Pb(OH)2 + OH dissociation channel of the isolated Pb(OH)3 molecule by ωB97M-V//ωB97X-D3(BJ) (remark: not checked against measurements) -> ΔE_diss(0 K) 0.88 eV
LaPdIn2 (Cmcm), r2SCAN structure, axes a < c < b by HSE06 + Boltzmann transport with a constant relaxation time (remark: the same calculation in r2SCAN missed its lab check on Hall coefficients for a constant mean free path; a component's sign depends on the scattering that is assumed) -> weak-field ordinary Hall coefficient at 295 K with the magnetic field along the a axis 0.791 ×10⁻¹⁰ m³/C, low-field ordinary Hall constant at 295 K for a field applied along the b direction (positive if hole-like) -2.36 ×10⁻¹⁰ m³/C, 295 K low-field ordinary Hall coefficient (B along c, electrons negative, holes positive) 3.91 ×10⁻¹⁰ m³/C, directionally averaged low-field Hall coefficient R0 at T = 295 K 0.782 ×10⁻¹⁰ m³/C